Compound, Symmetry, Method, States at the Fermi level per eV per atom of its element (Ca 3d), States at the Fermi level per eV per atom of its element (Bi 6s), States at the Fermi level per eV per atom of its element (Bi 6p)
Ca₁₁Bi₁₀ intermetallic, I4/mmm, r²SCAN+rVV10, 0.12, 0.023, 0.35